Simulation summary

An H atom (neighbours Ga at 1.53 Å (which has 3 O), Zn at 2.08 Å (3 O); nearest O at 2.12 and 2.71 Å) at an O vacancy with one H 3.9 Å away (charge 0; as H on metal; the missing O was bonded to 1 In, 2 Ga and 1 Zn; the metals nearest to the vacant site are In at 2.0 Å, Zn at 2.3 Å, Zn at 2.4 Å, In at 2.6 Å and Zn at 3.5 Å) in reduced-density amorphous InGaZnO4 (ρ = 5.24 g cm⁻³) was studied in r2SCAN (remark: a learned potential made the glass; it may ionize in a larger cell; this form is never the stable one in HSE06), where its net s spin on the atom (in its PAW sphere) equals 0.003 electrons.